First-principles data

amorphous SiO<sub>2</sub> film surface with an areal OH density of 4.1/nm², BCl3 adsorbed, simulation cell cross-section 1.45 nm² / optB88-vdW//r2SCAN+rVV10 (remark: not checked against measurements; one patch of a glass that a learned potential made; the slab has a lower form) / adsorption energy for molecular (undissociated) adsorption, negative if favourable -0.78 eV
amorphous Si<sub>3</sub>N<sub>4</sub> surface with 4.3 NH<sub>2</sub> nm⁻² and 4.3 NH nm⁻², RuO4 adsorbed, simulation cell cross-section 1.16 nm² / r2SCAN+rVV10 (remark: not checked against measurements; an electron probably moves on adsorption; its electronic state is in doubt; one patch of a glass that a learned potential made; the slab has a lower form) / adsorption energy for molecular (undissociated) adsorption, negative if favourable -1.02 eV
amorphous Al2O3 with 7.2 OH per nm², MoOCl4 adsorbed on a full inhibitor layer of bis(dimethylamino)dimethylsilane (bound by SiMe2(NMe2)2 + H* → SiC4H12N* + C2H7N; 1.8 per nm²), less one molecule per cell,, 1.11 nm² cell / rev-vdW-DF2//r2SCAN+rVV10 (remark: not checked against measurements; one patch of a glass that a learned potential made; the slab has a lower form) / adsorption energy for molecular (undissociated) adsorption, negative if favourable -0.76 eV
bare Ru(0001), HfCl4 adsorbed on a full inhibitor layer of hexafluoroacetylacetone (enol) (bound by Hhfac → C5HO2F6* + ½ H2; 2.5 per nm²), 1.57 nm² cell / r2SCAN+rVV10 (remark: not checked against measurements) / adsorption energy for molecular (undissociated) adsorption, negative if favourable -0.42 eV
clean W(110) surface, tetrakis(dimethylamido)hafnium adsorbed on a full inhibitor layer of (diethylamino)trimethylsilane (bound by SiMe3(NEt2) → SiC7H18N* + ½ H2; 2.0 per nm²), less one molecule per cell,, simulation cell cross-section 1.48 nm² / r2SCAN+rVV10 (remark: not checked against measurements) / adsorption energy for molecular (undissociated) adsorption, negative if favourable -1.81 eV
hydroxylated monoclinic ZrO2(-111), with 4.5 bridging OH per nm², bis(ethylcyclopentadienyl)ruthenium adsorbed on a full inhibitor layer of 3-hexyne (bound by hexyne + H* → C6H11*; 3.0 per nm²), less one molecule per cell,, 1.33 nm² cell / ωB97M-V//r2SCAN+rVV10 (remark: not checked against measurements; the reference layer relaxed to a lower form) / adsorption energy for molecular (undissociated) adsorption, negative if favourable -0.97 eV
clean Mo(110) surface, 2,2,6,6-tetramethyl-3,5-heptanedione (enol) adsorbed, simulation cell cross-section 1.54 nm² / rev-vdW-DF2//r2SCAN+rVV10 (remark: this method missed its lab check on desorption) / adsorption energy for molecular (undissociated) adsorption, negative if favourable -2.69 eV
clean TiN (100) facet, tricarbonyl(cycloheptatriene)molybdenum adsorbed on a full inhibitor layer of acetic acid (bound by AcOH → C2H3O2* + ½ H2; 5.6 per nm²), simulation cell cross-section 1.78 nm² / rev-vdW-DF2//r2SCAN+rVV10 (remark: not checked against measurements) / adsorption energy for molecular (undissociated) adsorption, negative if favourable -0.49 eV